First-principles data

r2SCAN run on BaSrZn₂SiSn in P3m1 finished: volume per atom = 27.7 Å³ per atom
HSE06 run on α-OsP₄, (010) surface plane, 18.7 Å film finished: mean nearest-neighbor separation = 2.205 Å, slab thickness d between the centres of the outermost atoms = 18.06 Å, minimum atomic pair distance r_min = 2.138 Å
rev-vdW-DF2 run on W₅NbTa₂ in I4/mmm, (100) surface plane, 11.3 Å film (remark: doubtful: it includes the strain energy of another functional's geometry) finished: surface energy γ = 3.35 J/m^2
r2SCAN run on Ba3ZrTi2O9 in Amm2, F substituting for O (next to 1 Ti), 1 in 18 finished: substitution energy E_sub = -0.27 eV
rMS-RPBEl run on AuPdLaCa in F4̄3m (remark: doubtful: it includes the strain energy of another functional's geometry) finished: formation energy per atom = -0.74 eV atom⁻¹
HSE06 run on Al₂Mn₂YC in P4/mmm, neutral Mn_Al defect, 24-atom cell finished: density of electronic states g(E) within roughly 0.4 eV on either side of the Fermi level = 0.344 states/eV per atom, spin polarisation near the Fermi level = -12.51 %, net μ_spin per cell = 16.75 Bohr magnetons, largest atomic spin magnetic moment = 4.003 Bohr magnetons
HSE06 run on Pt2ZnGe2 in P-3m1, (10-10) surface, 11.2 Å film (remark: doubtful: it includes the strain energy of another functional's geometry) finished: surface energy γ = 1.18 J/m^2
OFR2 run on PtAu5Sn6Sb6 in P1, far pair (remark: doubtful) finished: density of electronic states g(E) within roughly 0.4 eV on either side of the Fermi level = 0.495 states/eV per atom
optB86b-vdW run on PtIrBaS₄O₂ in C2 (remark: doubtful: it includes the strain energy of another functional's geometry) finished: energy of mixing ΔE_mix (reference states: BaIrPtO₆ and BaIrPtS₆, both in space group P312) = -20.49 meV per atom
SG4 run on SnNiPd in P6̄2m, (101̄0) surface plane, 18.4 Å film finished: density of electronic states g(E) within roughly 0.2 eV on either side of the Fermi level = 0.419 states/eV per atom
r2SCAN run on Ni₂PtRh₄Co in Cm finished: ρ = 12.44 g cm⁻³, mean nearest-neighbor separation = 2.579 Å, cell length a = 17.24 Å, lattice parameter b = 2.656 Å, c-axis length = 4.586 Å, conventional unit-cell parameter β = 95.15 °
PBEsol run on Al₇Ni₅Ca in Imm2, neutral Va_Al defect (next to 8 Al, 1 Ca and 5 Ni), 26-atom cell, from the pure elements finished: formation enthalpy = 2.32 eV
MACE-MPA-0 (machine-learned potential) run on Ga₂AuPd₅Sr₂ in P4mm finished: Hill shear modulus = 26.49 GPa, Hill-averaged Young's modulus = 71.20 GPa, maximum zone-centre vibrational frequency of the computational cell = 244.4 cm-1, Poisson's ratio (Hill) = 0.344, longitudinal sound velocity v_l (polycrystalline) = 3.649 km s⁻¹, transverse wave speed c_T in a polycrystalline solid = 1.781 km s⁻¹
HSEsol run on AlGeP in P3m1, (112̄0) surface plane, 7.8 Å film finished: theoretical direct band gap = 1.122 eV
PBEsol+DMFT run on CoMn₃P₄ in Pm finished: largest persistent d-electron local moment in the paramagnet = 0.507 Bohr magnetons, highest instantaneous on-site magnetic moment of the d electrons = 1.908 Bohr magnetons, quasiparticle mass enhancement factor m*/m_b = 1.462
PBEsol run on Hf4Ti3C2N5 in R3m, P substituting for N (site 2 of 5), 20% P finished: density of electronic states g(E) within roughly 0.4 eV on either side of the Fermi level = 0.326 states/eV per atom
HSE06 run on BiNa₂Rb in Fm3̄m, (110) surface plane, 14.1 Å film finished: theoretical direct band gap = 0.255 eV
r2SCAN+D3(BJ) run on InPt₃La₂Si₄ in P4̄m2, neutral Va_Pt defect (5-fold site), 30-atom cell, from the pure elements (remark: doubtful: it includes the strain energy of another functional's geometry) finished: formation enthalpy = 2.91 eV
HSE06 run on Ba2Au3CuAs4 in C222, Cd substituting for Au (5-fold site), 1 in 9 finished: density of electronic states g(E) within roughly 0.4 eV on either side of the Fermi level = 0.288 states/eV per atom
r2SCAN+rVV10 run on In₂AuNiPd in P3m1, (112̄0) surface plane, 8.7 Å film (remark: doubtful) finished: density of electronic states g(E) within roughly 0.2 eV on either side of the Fermi level = 0.502 states/eV per atom
LDA run on ordered Mg₀.₅Zn₀.₅O in P4̄2₁m, neutral Va_Mg defect (site 2 of 2), 32-atom cell, from the pure elements (remark: doubtful: it includes the strain energy of another functional's geometry) finished: formation enthalpy = 8.27 eV
r2SCAN run on HgAg₂GeSe₂Te₂ in C2, Cu_Hg defect, 1 in 4 finished: substitution energy E_sub = 0.48 eV
r2SCAN run on W₃Ti₂Hf₃C₄ in P3m1, neutral W_Hf defect (site 2 of 3), 48-atom cell (remark: doubtful: the cells may differ in a second way, such as a distortion that only some of them made, so their differences needn't come from the stated change) finished: density of electronic states g(E) within roughly 0.4 eV on either side of the Fermi level = 0.634 states/eV per atom
PBEsol run on Ir₂BaB₂ in I4/mmm, neutral Cᵢ defect, 25-atom cell finished: density of electronic states g(E) within roughly 0.4 eV on either side of the Fermi level = 0.323 states/eV per atom